With DD-PBE0 on HSE06 geometries, we obtain for an arsenic dopant on a germanium site neighboring a fluorine dopant on an oxygen site in rutile germanium(IV) oxide (charge +1, spin 1/2, about Cs symmetry, nucleus: F with 2 Ge at 1.92 to 1.98 Å, part of the defect, 2.25 Å from the atom with the most spin) (remark: this charge is never the stable one) an isotropic part of the fluorine-19 hyperfine coupling of 515 MHz, an anisotropic ¹⁹F hyperfine constant b (A∥ = a + 2b) of 94.0 MHz and a spin density integrated over the atom's Voronoi cell of 0.064 electrons. With HSE, we obtain for a fluorine dopant on an oxygen site neighboring a phosphorus dopant on a silicon site in zircon-type ZrSiO4 (charge -1, spin 1/2, about C1 symmetry, nucleus: F with 2 Zr at 2.10 to 2.18 Å, 3 O at 2.32 to 2.40 Å and 1 P at 2.40 Å, part of the defect, 2.18 Å from the atom with the most spin) (remark: this charge is never the stable one; in a test radical the isotropic part was over 25% off the all-electron value) an isotropic part of the fluorine-19 hyperfine coupling of 13.8 MHz and an anisotropic ¹⁹F hyperfine constant b (A∥ = a + 2b) of 36.6 MHz. Calculations on a fluorine dopant on an oxygen site neighboring a hafnium dopant on an aluminum site in alpha-aluminum(III) oxide (space group R-3c, No. 167) (charge -1, spin 1/2, about C1 symmetry, nucleus: F with 1 Al at 1.76 Å and 1 Hf at 2.11 Å, part of the defect, 2.11 Å from the atom with the most spin) with r²SCAN on HSE06 geometries (remark: in a test radical the isotropic part was over 25% off the all-electron value) yield an isotropic part of the fluorine-19 hyperfine coupling of 118 MHz and an anisotropic ¹⁹F hyperfine constant b (A∥ = a + 2b) of 61.8 MHz. With DD-PBE0 on HSE06 geometries, we obtain for a manganese dopant on a gallium site neighboring fluorine at an interstitial site in wurtzite gallium mononitride (charge -1, spin 2, about Cs symmetry, nucleus: F with 1 Mn at 1.82 Å and 2 Ga at 2.04 Å, part of the defect, 1.82 Å from the atom with the most spin) an isotropic part of the fluorine-19 hyperfine coupling of 5.51 MHz, an anisotropic ¹⁹F hyperfine constant b (A∥ = a + 2b) of -10.2 MHz and a spin density integrated over the atom's Voronoi cell of 0.011 electrons. With HSE, we obtain for a fluorine dopant on an oxygen site neighboring a nitrogen dopant on an oxygen site in cubic yttrium sesquioxide (space group Ia-3, No. 206) (charge -1, spin 1/2, about C1 symmetry, nucleus: F with 4 Y at 2.30 to 2.46 Å, part of the defect, 2.32 Å from the atom with the most spin) (remark: this charge is never the stable one; in a test radical the isotropic part was over 25% off the all-electron value) an isotropic part of the fluorine-19 hyperfine coupling of 222 MHz and an anisotropic ¹⁹F hyperfine constant b (A∥ = a + 2b) of 29.2 MHz. With r²SCAN on HSE06 geometries, we obtain for a fluorine dopant on an oxygen site neighboring a titanium dopant on a hafnium site in ferroelectric orthorhombic hafnium(IV) oxide (charge +2, spin 1/2, on the O site with 3 Hf at a mean 2.10 Å, about C1 symmetry, nucleus: F with 2 Hf at 2.10 to 2.22 Å and 1 Ti at 2.47 Å, part of the defect, 2.77 Å from the atom with the most spin) (remark: the electron may be partly the host's own; in a test radical the isotropic part was over 25% off the all-electron value) an isotropic part of the fluorine-19 hyperfine coupling of -9.24 MHz and an anisotropic ¹⁹F hyperfine constant b (A∥ = a + 2b) of 1.25 MHz. With HSE, we obtain for a fluorine dopant on an oxygen site neighboring an yttrium dopant on a hafnium site in ordered Hf0.5Zr0.5O2 (space group Pc, No. 7) (polar orthorhombic phase, Hf and Zr in alternate (001) planes, charge -1, spin 1/2, on the O site with 1 Hf and 2 Zr at a mean 2.11 Å, about C1 symmetry, nucleus: F with 2 Zr at 2.18 to 2.23 Å and 1 Y at 2.32 Å, part of the defect, 2.18 Å from the atom with the most spin) (remark: this charge is never the stable one; in a test radical the isotropic part was over 25% off the all-electron value) an isotropic part of the fluorine-19 hyperfine coupling of -3.37 MHz and an anisotropic ¹⁹F hyperfine constant b (A∥ = a + 2b) of 7.57 MHz. Calculations on an aluminum dopant on a tin site neighboring a fluorine dopant on an oxygen site in cassiterite (tin(IV) oxide) (charge +1, spin 1/2, about Cs symmetry, nucleus: F with 2 Sn at 2.18 to 2.19 Å and 1 Al at 2.21 Å, part of the defect, 2.98 Å from the atom with the most spin) with DD-PBE0 on HSE06 geometries yield an isotropic part of the fluorine-19 hyperfine coupling of -6.29 MHz, an anisotropic ¹⁹F hyperfine constant b (A∥ = a + 2b) of 1.46 MHz and a spin density integrated over the atom's Voronoi cell of -0.001 electrons. With DD-PBE0 on HSE06 geometries, we obtain for a fluorine dopant on an oxygen site neighboring fluorine at an interstitial site in monoclinic zirconium(IV) oxide (space group P21/c, No. 14) (charge -1, spin 1/2, on the O site with 3 Zr at a mean 2.09 Å, about C1 symmetry, nucleus: F with 3 Zr at 2.19 to 2.34 Å, 1 F at 2.27 Å and 1 O at 2.39 Å, part of the defect, 2.31 Å from the atom with the most spin) an isotropic part of the fluorine-19 hyperfine coupling of 12.3 MHz, an anisotropic ¹⁹F hyperfine constant b (A∥ = a + 2b) of 10.9 MHz and a spin density integrated over the atom's Voronoi cell of 0.015 electrons. Calculations on a beryllium dopant on a silicon site neighboring fluorine at an interstitial site in 4H-carborundum (4H polytype, charge 0, spin 1/2, on the hexagonal site of Si, about Cs symmetry, nucleus: F with 1 C at 1.48 Å and 1 Be at 1.52 Å, part of the defect, 2.29 Å from the atom with the most spin) with HSE (remark: in a test radical the isotropic part was over 25% off the all-electron value) yield an isotropic part of the fluorine-19 hyperfine coupling of 464 MHz and an anisotropic ¹⁹F hyperfine constant b (A∥ = a + 2b) of 37.2 MHz.